- rhombohedral ZnSiPAs (R3m), (11-20) face, 3.8 Å slab: LDA CBM depth below vacuum 4.5 eV
- rhombohedral PdCo (R-3m), (11-20) face, 5.3 Å slab: PBEsol E_vac − E_F 4.6 eV
- cubic NiCu3 (Pm-3m), (111) face, 4.1 Å slab: EAM (force field) surface energy γ 2.3 J/m2
- monoclinic Cs2Rb2Se3S3 (Cm): LDA (remark: doubtful: it includes the strain energy of another functional's geometry) ΔE_f -0.9 eV atom⁻¹